1. ZrIr2Si2 (space group I4/mmm), (001) surface: PET-MAD adsorption energy of whole H2 by a learned potential, which relaxed the structures -0.57 eV
2. Sr2FeTaO6 (space group P21/c), (11-1) surface: PET-MAD adsorption energy of whole H2 by a learned potential, which relaxed the structures -0.18 eV